[r2SCAN] hexagonal La2O3, Zr-for-La substitution adjacent to an Al-for-La substitution (Zr(La)–Al(La)), net charge +1, C1 with pseudo-Cs symmetry: mean distance from Al to 4 O neighbours (for the defect's Al) = 1.797 Å, net spin moment = 0 μB
[RPBE at r2SCAN's lattice] ZnO, Cu-for-Zn substitution adjacent to an Al-for-Zn substitution (Cu(Zn)–Al(Zn)), C1 geometry, q = 0 (remark: the structure may be metastable in r2SCAN): mean distance from Al to 4 O neighbours (for the defect's Al) = 1.788 Å